| Compound | System | Method | Remark | Result |
|---|---|---|---|---|
| P–Pt pair (neutral atoms, isolated) | energies in the center-of-mass system, collision at zero impact parameter, lowest state found | scalar-relativistic PBE0 | not checked against measurements | internuclear separation at closest approach for E = 300 eV 0.820 angstrom; internuclear separation at closest approach for E = 1000 eV 0.584 angstrom; internuclear separation at closest approach for E = 3000 eV 0.4103 angstrom |
| an isolated pair of neutral He and Cs atoms | lowest electronic state found, head-on collision, by centre-of-mass energy | scalar-relativistic r2SCAN | not checked against measurements | internuclear separation at closest approach for E = 1 eV 2.108 angstrom; internuclear separation at closest approach for E = 3 eV 1.769 angstrom; internuclear separation at closest approach for E = 10 eV 1.384 angstrom; internuclear separation at closest approach for E = 30 eV 1.030 angstrom; internuclear separation at closest approach for E = 100 eV 0.720 angstrom; internuclear separation at closest approach for E = 300 eV 0.4878 angstrom |
| I–Re pair (neutral atoms, isolated) | energies in the center-of-mass system, collision at zero impact parameter, lowest state found | scalar-relativistic CCSD(T) | not checked against measurements; lacks spin-orbit coupling, which matters here | internuclear separation at closest approach for E = 1 eV 2.075 angstrom; internuclear separation at closest approach for E = 3 eV 1.981 angstrom; internuclear separation at closest approach for E = 10 eV 1.798 angstrom; internuclear separation at closest approach for E = 30 eV 1.571 angstrom; internuclear separation at closest approach for E = 100 eV 1.281 angstrom |
| In–Re pair (neutral atoms, isolated) | energies in the center-of-mass system, collision at zero impact parameter, lowest state found | scalar-relativistic LDA | not checked against measurements; lacks spin-orbit coupling, which matters here | internuclear separation at closest approach for E = 1 eV 2.031 angstrom; internuclear separation at closest approach for E = 3 eV 1.931 angstrom; internuclear separation at closest approach for E = 10 eV 1.746 angstrom; internuclear separation at closest approach for E = 30 eV 1.513 angstrom; internuclear separation at closest approach for E = 100 eV 1.231 angstrom |
| Pd–Re pair (neutral atoms, isolated) | energies in the center-of-mass system, collision at zero impact parameter, lowest state found | scalar-relativistic CCSD(T) | not checked against measurements; lacks spin-orbit coupling, which matters here; less sure, as one determinant describes the pair poorly | internuclear separation at closest approach for E = 1 eV 1.944 angstrom; internuclear separation at closest approach for E = 3 eV 1.840 angstrom; internuclear separation at closest approach for E = 10 eV 1.654 angstrom |
| N–Ca pair (neutral atoms, isolated) | energies in the center-of-mass system, collision at zero impact parameter, lowest state found | scalar-relativistic Hartree-Fock | not checked against measurements; the basis may hold a barely bound electron too tightly | internuclear separation at closest approach for E = 300 eV 0.547 angstrom |
| an isolated pair of neutral Si and W atoms | lowest electronic state found, head-on collision, by centre-of-mass energy | scalar-relativistic MP2 | not checked against measurements | internuclear separation at closest approach for E = 300 eV 0.795 angstrom |
| F–Sb pair (neutral atoms, isolated) | energies in the center-of-mass system, collision at zero impact parameter, lowest state found | scalar-relativistic r2SCAN | not checked against measurements | internuclear separation at closest approach for E = 1 eV 1.480 angstrom; internuclear separation at closest approach for E = 3 eV 1.432 angstrom; internuclear separation at closest approach for E = 10 eV 1.321 angstrom; internuclear separation at closest approach for E = 30 eV 1.163 angstrom; internuclear separation at closest approach for E = 100 eV 0.942 angstrom; internuclear separation at closest approach for E = 300 eV 0.704 angstrom |
| Ar–Se pair (neutral atoms, isolated) | energies in the center-of-mass system, collision at zero impact parameter, lowest state found | scalar-relativistic r2SCAN | not checked against measurements | internuclear separation at closest approach for E = 1000 eV 0.527 angstrom; internuclear separation at closest approach for E = 3000 eV 0.3534 angstrom |
| Ne–Tl pair (neutral atoms, isolated) | energies in the center-of-mass system, collision at zero impact parameter, lowest state found | scalar-relativistic MP2 | not checked against measurements; lacks spin-orbit coupling, which matters here | internuclear separation at closest approach for E = 1 eV 2.152 angstrom; internuclear separation at closest approach for E = 3 eV 1.861 angstrom; internuclear separation at closest approach for E = 10 eV 1.555 angstrom; internuclear separation at closest approach for E = 30 eV 1.292 angstrom; internuclear separation at closest approach for E = 100 eV 1.014 angstrom |
| Cu–Cd pair (neutral atoms, isolated) | energies in the center-of-mass system, collision at zero impact parameter, lowest state found | scalar-relativistic Hartree-Fock | not checked against measurements | internuclear separation at closest approach for E = 1000 eV 0.618 angstrom; internuclear separation at closest approach for E = 3000 eV 0.447 angstrom |
| an isolated pair of neutral Ag and Pt atoms | lowest electronic state found, head-on collision, by centre-of-mass energy | scalar-relativistic ωB97M-V | not checked against measurements | internuclear separation at closest approach for E = 300 eV 0.984 angstrom; internuclear separation at closest approach for E = 1000 eV 0.744 angstrom; internuclear separation at closest approach for E = 3000 eV 0.548 angstrom |